At the PET-OMAD-S (machine-learned potential) level, ordered K₀.₅Na₀.₅H (P4/mmm) shows a bulk modulus of 16 GPa. At the PBE+D3(BJ) level, a sheet of MoSeTe (P-3m1) (1 layer) (remark: doubtful) shows an electron effective mass of 0.61 m_e. According to GGA-PBEsol, tantalum incorporated on the titanium sublattice (TaTi) in As4 Ni3 Ti1 (P3̄m1) (1-in-4 replacement) has a substitution energy of 0.92 eV. According to LDA, the C1 Mo2(010) surface (Pbcn) (d_slab = 12.0 Å) (remark: doubtful: it includes the strain energy of another functional's geometry) has a surface energy of 3.53 J/m2. At the GGA-PBE level, the ordered AlP₀.₈As₀.₂(100) surface (I4̄) (d_slab = 8.8 Å) shows a mean distance to the nearest neighbour of 2.367 Å, a distance between the film's outermost nuclei of 8.028 Å and a shortest distance between two atoms of 2.319 Å. At the GGA-PBEsol level, the (010) surface of NiTi (P21/m) (6.0 Å film) shows a surface energy of 2.44 J/m2. According to rVV10, an isolated sheet of Mo1 Se4 Ta1 (Cm) (2-layer stack) has a density of states within about 0.2 eV of the Fermi level of 0.626 states/eV per atom. At the r²SCAN level, a neutral vacant carbon site (VC) (site 3 of 6) in C3 Nb1 Ta1 Ti1 (Pm) (vs. pure elements, 24 atoms/cell) (remark: doubtful: it includes the strain energy of another functional's geometry) shows a formation energy of 0.77 eV. At the PBE+D3(BJ) level, an isolated sheet of 3R-WS₂ (2-layer stack) shows a cleavage energy of 0.57 J/m2. According to GGA-PBEsol, LaScTaNbO8 (I-4) has a hole mass (harmonic mean over directions) of 1.730 m_e. At the HSE06@PBE level, the Al1 As3 Ga1 In1(010) surface (Cm) (d_slab = 6.2 Å) shows a calculated smallest direct gap of 1.526 eV. According to GGA-PBE, C substituting for N (next to 4 Ge) in Ge5SiN8 (R-3m) (1 in 16) has a lattice constant a of 5.818 Å, a lattice constant c of 14.36 Å, a mean distance from the doped site to its 4 nearest neighbours of 1.978 Å and a change in volume per atom of 0.956 %.